DFT results

We ran CHGNet 0.3.0 (machine-learned potential) on monoclinic ZrNb3CN3 (Pm) ((001)-plane biaxial strain: +2.4%) and found that its energy relative to the unstrained cell is 13.14 meV/atom and its mean in-plane stress, positive in tension is 7.519 GPa. When monoclinic PtHfS4 (P2/m) ((001)-plane biaxial strain: +0.8%) is calculated with MACE-MPA-0+D3(BJ) (machine-learned potential), the energy relative to the unstrained cell is 0.917 meV/atom and the mean in-plane stress, positive in tension is 0.911 GPa. We ran DFT-LDA on tetragonal MnRbTe2 (I-4m2) ((001)-plane biaxial strain: +1.5%) (remark: doubtful) and found that its energy relative to the unstrained cell is 0.658 meV/atom. We ran GGA-PBE on CuPt-ordered InGaP2 (R3m) (-1% biaxial strain in the (0001) plane) and found that its energy relative to the unstrained cell is 2.245 meV/atom and its mean in-plane stress, positive in tension is -1.490 GPa. When HfZr2TiO8 (I-42m) (-2% biaxial strain in the (110) plane) is calculated with MACE-MPA-0 (machine-learned potential), the energy relative to the unstrained cell is 2.506 meV/atom and the mean in-plane stress, positive in tension is -2.278 GPa. When tetragonal AgNiSi4 (P4/mmm) ((001)-plane biaxial strain: -2%) is calculated with SevenNet-0 (machine-learned potential), the energy relative to the unstrained cell is 3.207 meV/atom and the mean in-plane stress, positive in tension is -1.650 GPa. When hexagonal BeZrSi (P6_3/mmc) ((11-20)-plane biaxial strain: -3%) is calculated with DFT-LDA, the energy relative to the unstrained cell is 29.48 meV/atom and the mean in-plane stress, positive in tension is -11.96 GPa. When L21 InAu2Yb ((111)-plane biaxial strain: -0.75%) is calculated with CHGNet 0.3.0 (machine-learned potential), the energy relative to the unstrained cell is -1.609 meV/atom and the mean in-plane stress, positive in tension is 1.341 GPa. We ran MEAM (force field) on orthorhombic Co3Fe (Cmmm) ((001)-plane biaxial strain: +1.2%) and found that its energy relative to the unstrained cell is 3.591 meV/atom and its mean in-plane stress, positive in tension is 3.999 GPa. We ran PET-OMat-S (machine-learned potential) on monoclinic NbV3Li3O8 (C2/m) ((001)-plane biaxial strain: -1.5%) and found that its energy relative to the unstrained cell is 3.772 meV/atom and its mean in-plane stress, positive in tension is -3.807 GPa. We ran MACE-MPA-0 (machine-learned potential) on a sheet of TaPtS3Se (-2% biaxial strain in its plane) and found that its energy relative to the unstrained cell is 10.09 meV/atom and its mean in-plane stress, positive in tension is -2.413 N/m. When tetragonal InPt5P (P4/mmm) ((110)-plane biaxial strain: -0.5%) is calculated with PET-MAD-S 1.6 (machine-learned potential), the energy relative to the unstrained cell is 0.930 meV/atom and the mean in-plane stress, positive in tension is -1.813 GPa.